Computed values

r2SCAN ΔSCF on r2SCAN+rVV10 geometries run on clean MgO(100) slab, surface Mg atom (bonded to 5 O, and to O of the adsorbate; level with the adsorbate-free surface's top heavy atom; one of 3 alike) beside intact adsorbed Mo(CO)6, at a coverage of 0.71/nm² (remark: its lab check passed, but had no case like this; its calibration, in a metal, may not carry over; a bond of the surface opens) finished: core-level Mg 2p3/2 binding energy (from the vacuum level of the adsorbate-free surface, calibrated to one measured line) = 53.80 eV